Crystal  Space group  System  Method  Remark  Result
Sr3Bi2  R-3c  neutral H interstitial, 30-atom cell  DFT (LDA)  -  net spin moment of the cell 0.970 μB; largest spin moment on one atom 0.298 μB
Ru6GaGe  P-6m2  -  rev-vdW-DF2  doubtful: the average over energy may be far from the value at the Fermi level itself, and can even change the other way  density of states within about 0.4 eV of the Fermi level 1.363 states/eV per atom
FeCo2PdN  P2/m  As substituting for N, 1 in 6  DFT-PBEsol  -  density of states within about 0.4 eV of the Fermi level 0.988 states/eV per atom; spin polarisation near the Fermi level -54.67 %; net spin moment of the cell 32.66 μB; largest spin moment on one atom 2.590 μB
MoNTa(010) surface  Cm  4.4 Å film  r2SCAN+D3(BJ)  -  computed band gap 0.00 eV
Ni6PtZn2(100) surface  C2/m  15.1 Å film  vdW-DF  -  density of states within about 0.2 eV of the Fermi level 1.235 states/eV per atom; spin polarisation near the Fermi level -59.42 %; largest spin moment on one atom 0.655 μB
N2TaY(10-10) surface  R-3m  3.7 Å film  N12  -  computed band gap 0.00 eV
CHf4N(010) surface  Cmmm  15.1 Å film  DFT-r2SCAN  -  surface energy 2.33 J/m²
Si2GeSn  I212121  neutral Sn vacancy, 32-atom cell  DFT-r2SCAN  -  mean outward shift of the defect site's first shell of neighbours -0.346 Å; largest shift of a host atom 0.427 Å
BaPt2Sb2(110) surface  C2/m  9.5 Å film  DFT-HSE06  -  work function 3.84 eV
tetragonal F2Pd(001) surface  -  3.5 Å film  DFT-PBEsol  -  density of states within about 0.2 eV of the Fermi level 0.518 states/eV per atom
FrRb2TaTe4  I-42m  neutral Rb vacancy, 32-atom cell  DFT-HSE06  -  computed widest gap near the Fermi level 2.069 eV; computed gap between filled and empty levels 0.000 eV
Ba2LaO6Sb  C2/m  N substituting for O (4-fold site), 1 in 24  DFT-r2SCAN  -  net spin moment of the cell 1 μB; largest spin moment on one atom 0.702 μB
Cd2CsNaSb2  P-3m1  Bi substituting for Sb, 1 in 8  HSEsol  -  density of states within about 0.4 eV of the Fermi level 0.041 states/eV per atom
Co5RhSc4Sn4  Pm  -  DFT-r2SCAN  -  density 7.538 g/cm³; mean distance to the nearest neighbour 2.621 Å; lattice constant a 7.483 Å; lattice constant b 4.356 Å; lattice constant c 7.550 Å; β of the conventional cell 109.6 °
BaMg2Ga6  Immm  (100) surface, 8.6 Å film  DFT-HSE06  -  work function 3.67 eV
Br2S2Zr  -  two-dimensional structure  HISS  -  electron affinity 4.27 eV
ilmenite-type ZnTiO3  R-3  (10-11) surface, 16.7 Å film  SevenNet-l3i5 (machine-learned potential)  -  surface energy 0.91 J/m²
MnNi4Pd  P-1  -  HSEsol  -  computed band gap 0.00 eV
NbS2Se2Sn  P-3m1  -  r2SCAN+rVV10  -  density of states within about 0.4 eV of the Fermi level 0.303 states/eV per atom
Ag5Al  Pmmn  -  DFT-PBEsol  -  density of states within about 0.4 eV of the Fermi level 0.293 states/eV per atom
GeH3In3Sn2Sr3  R3  -  DFT-HSE06  -  computed band gap 0.88 eV
Al4As4InP  Imm2  -  r2SCAN+D3(BJ)-ATM  -  computed widest gap near the Fermi level 1.663 eV; computed gap between filled and empty levels 1.663 eV
OSbSe  C2  two-dimensional structure, 1 layer  rVV10  -  ionization energy 4.98 eV
Ni2PtSi3  R3m  Al substituting for Si (site 1 of 3), 1 in 12  PET-OMAD-S (machine-learned potential)  -  substitution energy -0.32 eV